Compound; Symmetry; Case; Functional; Remark; Result
β-ZrF4(100) with one added ZrF4 unit; -; reaction ZrI3* + F* → ZrFI3(g) at the added Zr atom (originally bonded to 6 F), 1.54 nm² cell; ωB97M-V//r²SCAN+rVV10; not checked against measurements; desorption energy of the etching product 1.83 eV
TiAl; P4/mmm; randomly placed interstitial C atoms, 5.9 per 100 lattice sites; LDA on PBEsol geometries; -; electronic density of states at the Fermi energy, N(EF) 0.81 states/(eV atom)
Cl segregated to the coincidence interface between Ru(0001) and O-terminated alpha-quartz SiO2(0001); -; A = 0.82 nm² per solute, coincidence lattice of 13:4 surface meshes, azimuthal rotation 13.9°, SiO2 strained by -0.9% and -0.9%; RPBE; "the same calculation in r2SCAN missed its lab check; an idealized interface, with no sites tried inside the SiO2; a lower, rearranged form isn't counted; may depend strongly on the coverage; the fracture surfaces are metastable; the bare oxygen-rich face may have a lower form"; Rice-Wang ΔW_sep per solute, solute retained on the cleaved Ru surface (< 0 embrittling) -2.87 eV
the reaction Rh(acac)(cod)* → Rh(cod)* + acac* on Rh(211) precovered with 5.6 Al per nm²; -; 1.78 nm² cell, acac: acetylacetonate, cod: 1,5-cyclooctadiene; harmonic transition-state theory on rev-vdW-DF2; "this method missed its lab check on clean surfaces' barriers; no saddle was found on the path; may be too fast, as any rise to the separated fragments isn't counted"; log10 of the reaction probability per incident gas molecule at 300 °C 0.0
cubic AlN; F-43m; Sb_N at the (111) intrinsic stacking fault, charge state 0; r²SCAN (VASP); -; "Bader charge on Sb at the site closest to the fault plane -2.1 e; d_min(Sb–Al) at the site closest to the fault plane 2.352 Å; off-site shift Δr(Sb) at the site closest to the fault 0.03 Å; Bader charge of Sb far from the fault -2.1 e; minimum Sb–Al distance far from the fault plane 2.346 Å; off-site shift Δr(Sb) at a site remote from the fault 0.02 Å"
bare Ta(110); -; "band of the bend of CH bonded to two C and Ru (the 5th highest in wavenumber of 6 such; 2 modes per cell) at the reacting site after the step RuCp2 → Ru(C5H5)* + C5H5*, 1.2 nm² cell"; r²SCAN+rVV10; the product may have lower forms; relative weight of the specified vibration in the band 75 %
single-layer HfS2 stacked on polar single-layer CuInP2Se6; -; √3×√3/1×1 supercell, twist angle 30°, polar layer strained to match, its polarization pointing toward HfS2, which is on its Cu side; optB86b-vdW; "not checked against measurements; rough, as the gap is nearly or fully closed"; ΔV (vacuum above minus vacuum below) 0.159 V
a-InGaZnO4 obtained at a quenching rate of 3 K ps⁻¹; -; "Ga atom (bonded to 5 O; 3.99 Å from the defect) at an O vacancy with one H 2.3 Å away (charge -1; as H on metal; the missing O was bonded to 2 In and 1 Ga; the metals nearest to the vacant site are Ga at 1.4 Å, In at 1.8 Å, In at 2.2 Å, Ga at 3.3 Å and Zn at 3.5 Å)"; LAK on r²SCAN geometries; "such values missed their lab check; a learned potential made the glass; metals trap two of the electrons, and in HSE06 such forms are almost never as stable as charge +1"; ⁷¹Ga quadrupole coupling C_Q (eQV_zz/h) -10.8 MHz
Zn2SnO4 (P4122) with 25% of the Sn sites occupied by W (3.1×10²¹ cm⁻³); -; periodically repeated neutral dopants, lattice constants fixed at the undoped r2SCAN values, no SOC; r2SCAN; "not checked against measurements; dopant states pin the Fermi level, so the carrier count is an estimate"; Fermi level position with respect to the conduction band edge (EF − Ec) 0.449 eV
C2H5 + O → CH3CH + OH reaction with all species adsorbed on Ir(100); -; -; r²SCAN+rVV10//rev-vdW-DF2; the same calculation in rev-vdW-DF2 missed its lab check; barrier height from the separately adsorbed reactants 0.56 eV
the reactant complex of the gas-phase protolysis Ti(CH3CH(CH3)O)4 + N2H4 → Ti(CH3CH(CH3)O)3(NH2NH) + CH3CH(CH3)OH; -; singlet; PBE0-D3(BJ)//ωB97X-D3(BJ); not checked against measurements; ΔH_298 with respect to the isolated reactants -52.5 kJ/mol
Mo; Im-3m; cleavage through a sheet of Au on Mo sites in the (100) plane, 2.52 Au per nm² or 1 per 4 primitive cells of the plane, neutral cell, cut between atomic planes 1.58 Å apart; RPBE on rescaled r²SCAN geometries; "not checked against measurements; may be of another magnetic state"; relaxed work of separation W_sep (both surfaces combined) 4.86 J/m²